Calculated properties

Formula	Space group	Method	Result
AlCu₁₄Mn	Amm2, orthorhombic	DFT-r2SCAN	mean Bader charge (Mn) 0.42 e; mean Bader charge (Cu) -0.13 e; mean Bader charge (Al) 1.45 e
IrTlCs₂Cl₆	Fm-3m, cubic	r2SCAN+rVV10	mean Bader charge (Cs) 0.88 e; mean Bader charge (Tl) 0.79 e; mean Bader charge (Ir) 1.03 e; mean Bader charge (Cl) -0.60 e